DFT results

[rev-vdW-DF2] solid Mg(C2H12B2N)2(thf) (C2H12B2N has SMILES [BH3-][N+]([BH3-])(C)C), molecular crystal, space group Cc, 2 formula units per primitive cell (remark: this method missed its lab check on differences between like compounds; this functional's sublimation energies depend on the pseudopotentials): molar enthalpy of sublimation at T = 298 K = 119.7 kJ mol⁻¹
[r2SCAN-D4//rev-vdW-DF2] solid Mn(C14H23)2 (C14H23 has SMILES CC(C)c1cc(C(C)C)c(C(C)C)[cH-]1), molecular crystal, space group P-1, 1 formula unit per primitive cell (remark: the same calculation in rev-vdW-DF2 missed its lab check on differences between like compounds): molar enthalpy of sublimation at T = 298 K = 123.9 kJ mol⁻¹
[rev-vdW-DF2] sublimation 1/2 Ag2(C10H19N2)2(s) → AgC10H19N2(g) (C10H19N2 has SMILES CC(C)(C)N=C1CCC(C)(C)[N-]1), molecular crystal, space group P21/c, 2 formula units per primitive cell (remark: this method missed its lab check on differences between like compounds; this functional's sublimation energies depend on the pseudopotentials): molar enthalpy of sublimation at T = 298 K = 250.0 kJ mol⁻¹
[r2SCAN+rVV10//rev-vdW-DF2] sublimation Li2(hmds)2(C4H10O)2(s) → Li2(hmds)2(C4H10O)2(g) (C4H10O has SMILES CCOCC), molecular crystal, space group P-4n2, 2 formula units per primitive cell (remark: the same calculation in rev-vdW-DF2 missed its lab check on differences between like compounds): molar enthalpy of sublimation at T = 298 K = 150.0 kJ mol⁻¹